DFT results

With HSE, we obtain for C18H19BrO2 (P21) a computed band gap Eg of 3.73 eV.

With r²SCAN, we obtain for Sc3Ni2Ge4 (C2/m) a computed band gap Eg of 0.00 eV.

With HSE, we obtain for SrY3(BO3)4 (R32) a computed band gap Eg of 0.00 eV.

Calculations on MgAuF6 (C2/c) with HSE yield a computed band gap Eg of 2.47 eV.